First-principles data

PBEsol gives PtRu [No. 123] (on the lattice of FeRu) a lowest ω_opt(Γ) (< 0 if imaginary) of 254.2 cm^-1.

revPBE predicts that Fe3ZnN [Pm-3m] (remark: doubtful: it includes the strain energy of another functional's geometry) has an enthalpy of formation of -0.16 eV per atom.